First-principles data

At the r2SCAN+rVV10 level, a gain peak (mostly the O-H stretch of weakly hydrogen-bonded OH bonded to Si; the lower in wavenumber of 2 such) in the infrared difference spectrum (after less before, reacting groups only, field normal to the surface, 20 cm-1 line width) of the step In-O-H* + HfCl4 → In-O-HfCl3* + HCl (earlier: InMe3 binds at O-H and loses Me as CH4, then H2O replaces the grafted group's Me with OH, releasing CH4 (twice)) on alpha-cristobalite SiO$_{2}$ (101) surface carrying 4.9 × 10¹⁴ single silanols/cm² (computational cell 1.6 nm² in area) (remark: such values missed their lab check in r2SCAN+rVV10; the product may have lower forms) shows a vibrational frequency in the harmonic approximation of 3750 cm⁻¹.